Computed values

1. amorphous phase of InGaZnO<sub>4</sub> (3 K/ps quench), H atom (of a hydroxyl; nearest O at 0.975 and 2.13 Å; its O has Zn at 2.07 Å (which has 4 O), In at 2.22 Å (6 O), In at 2.29 Å (6 O)) at interstitial H (charge -1; as a hydroxyl; nearest metals Zn at 2.3 Å, Zn at 2.5 Å, In at 2.6 Å, In at 2.6 Å and Ga at 3.0 Å): HSE06 on r2SCAN geometries (remark: such values missed their lab check, which had only other elements; a learned potential made the glass; it may ionize in a larger cell; metals trap two of the electrons, and in HSE06 such forms are almost never as stable as charge +1) quadrupole coupling C_Q of ²H 0.275 MHz, field-gradient asymmetry η 0.01